First-principles data

crystal  symmetry  system  method  remark  result  experimental value
Co₂Fe₇(112̄0)  P3̄m1, trigonal  -  r2SCAN  -  work function 4.90 eV  -
Ti2FeAl3  P63/mmc  -  r2SCAN  -  formation energy -0.37 eV/atom  -
MgRb₂Se₂SiTe₂  Fmm2, orthorhombic  -  r²SCAN+rVV10  -  density 4.21 g/cm³; energy above competing phases 22 meV/atom; cohesive energy 3.38 eV/atom  -
AsMo₃  P4/nmm, tetragonal  -  r2SCAN  -  density 9.54 g/cm³; energy above competing phases 141 meV/atom; cohesive energy 4.98 eV/atom; states at Fermi level 0.59 per eV per atom  -
C₄HfTi₃  Pm3̄m, cubic  H interstitial  r2SCAN  -  binding energy of one added H atom -0.74 eV; volume that one added H atom takes up 2.7 Å³; change of the cell's net moment with one H atom added 0.00 μB  -
Nb2Mo7RuB10  P1  -  r2SCAN  -  bulk modulus 307 GPa  -
Hf₂NSb₂  P3̄m1, trigonal  -  r2SCAN  -  volume 20.6 Å³/atom  -
SSc  P6₃/mmc, hexagonal  -  r²SCAN+rVV10  -  formation energy -2.17 eV/atom  SSc (NaCl type, Fm-3m): formation enthalpy = -413 kJ/mol (298 K)
O₃₂SiSn₂TcZr₁₂  Fmm2, orthorhombic  -  r2SCAN  the magnetic order is undecided  largest atomic moment 1.70 μB; magnetisation 0.07 T; lead of parallel spins over the best other order 0.0 meV per magnetic atom  -
AlBMg₂O₅  Pbam, orthorhombic  -  r2SCAN  -  volume 8.9 Å³/atom  -
AcBaCu₄(0 0 1)  C2/m, monoclinic  -  r2SCAN  -  surface energy 0.56 J/m2  -
AgNb₃S₈V  R3m, rhombohedral  -  r²SCAN+rVV10  -  formation energy -1.09 eV/atom  -
Mg6Cr5VO24  P21/m  -  r²SCAN+U  -  bulk modulus 68 GPa  -
BaMg₆N₆Sr₂  P3̄1m, trigonal  -  r²SCAN+rVV10  -  density 4.08 g/cm³; energy above competing phases 35 meV/atom; cohesive energy 3.93 eV/atom  -
La₇Ni₁₆  I4̄2m, tetragonal  -  r2SCAN  -  shear modulus 28 GPa; Young's modulus 76 GPa  -
ThOS  P213  -  r²SCAN+rVV10  -  net magnetic moment 0.00 μB/atom  -